LaBiOSe2 (P4/nmm)
functional: r2SCAN
density: 6.85 g/cm³
energy above competing phases: -5 meV/atom
cohesive energy: 4.74 eV/atom

Tc7CuSi13 (Cc)
functional: r2SCAN
formation energy: -0.43 eV/atom

HfZrSe2S4 (Pm)
functional: r2SCAN+rVV10
density-of-states mass of the electrons: 1.13 mₑ
electron mass in the lightest direction: 0.10 mₑ
electron mass in the heaviest direction: 11.04 mₑ
electrons' distance to the next band at their edge: 0.86 eV
density-of-states mass of the holes: 4.20 mₑ
hole mass in the lightest direction: 0.64 mₑ

tetragonal DyCd₂In (P4/mmm)
functional: PBEsol, quasi-harmonic to first order
mean linear thermal expansion at 300 K by PBEsol: 17.9 10⁻⁶/K
mean Grüneisen parameter at 300 K by PBEsol: 1.95
thermal pressure coefficient at 300 K by PBEsol: 3.53 MPa/K

tetragonal Rh₂BeP₂ (P4₂/nmc)
functional: r2SCAN
density: 6.16 g/cm³
energy above competing phases: 267 meV/atom
cohesive energy: 4.75 eV/atom
states at Fermi level: 0.56 per eV per atom

cubic V₆IrSi (Pm-3)
functional: r2SCAN
density: 8.31 g/cm³
energy above competing phases: 19 meV/atom
cohesive energy: 5.49 eV/atom
states at Fermi level: 1.04 per eV per atom

hexagonal CsZnAs (P6₃/mmc)
functional: r2SCAN+rVV10
density: 5.03 g/cm³
energy above competing phases: -74 meV/atom
cohesive energy: 2.41 eV/atom

orthorhombic Li₂MgCl₄ (Imma)
functional: r2SCAN
net magnetic moment: 0.00 μB/atom